Q: What does DD-PBE0 on HSE06 geometries give for the H(i)–In(Hf) pair in monoclinic HfO2 (P2_1/c, no. 14) (charge -1, spin 1/2, about C1 symmetry, nucleus: Hf with 7 O at 2.04 to 2.26 Å, 5.65 Å from the atom with the most spin) (remark: hardly checked against measurements for such a metal; this charge is never the stable one; the orbital term is left out, and may be large; the isotropic part lacks core polarization)?
A: The A_iso(¹⁷⁷Hf) is 16.9 MHz and the axial part (A∥ − A_iso)/2 of the ¹⁷⁷Hf hyperfine tensor is -0.41 MHz.

Q: What does PBEsol on HSE06 geometries give for the N(O)–N(O) pair in HfZrO4 (Pc, no. 7) (polar orthorhombic phase, Hf and Zr in alternate (001) planes, charge -1, spin 1/2, on the O site with 2 Hf and 1 Zr at a mean 2.11 Å and the O site with 2 Hf and 2 Zr at a mean 2.19 Å, about C1 symmetry, nucleus: Hf with 6 O at 2.04 to 2.25 Å and 1 N at 2.17 Å, 2.17 Å from the atom with the most spin) (remark: this charge is never the stable one; the isotropic part lacks core polarization)?
A: The A_iso(¹⁷⁷Hf) is -15.6 MHz and the axial part (A∥ − A_iso)/2 of the ¹⁷⁷Hf hyperfine tensor is -0.48 MHz.

Task: estimate the DD-PBE0 on HSE06 geometries result for Ti on Hf's site next to a vacancy of Si in HfSiO4 (I41/amd) (charge -1, spin 1/2, about C2v symmetry, nucleus: Hf with 8 O at 2.10 to 2.26 Å, 4.78 Å from the atom with the most spin, mean of 2 alike) (remark: the isotropic part lacks core polarization).
Answer: A_iso(¹⁷⁷Hf) -0.72 MHz and axial part (A∥ − A_iso)/2 of the ¹⁷⁷Hf hyperfine tensor -0.04 MHz

Task: estimate the HSE06 result for C on Al's site next to Hf on Al's site in α-Al2O3 (R-3c) (charge +1, spin 1/2, about C3 symmetry, nucleus: Hf with 6 O at 1.99 to 2.08 Å, part of the defect, 3.09 Å from the atom with the most spin) (remark: this charge is never the stable one; the isotropic part lacks core polarization).
Answer: A_iso(¹⁷⁷Hf) -5.47 MHz and axial part (A∥ − A_iso)/2 of the ¹⁷⁷Hf hyperfine tensor 0.13 MHz